First-principles data

1. monoclinic AuCuPd (space group P2/c), superlattice with a 2 + 2 repeat: GGA-PBEsol average distance from Pd to its 12 nearest neighbors 2.740 Å, average distance from Cu to its 12 nearest neighbors 2.712 Å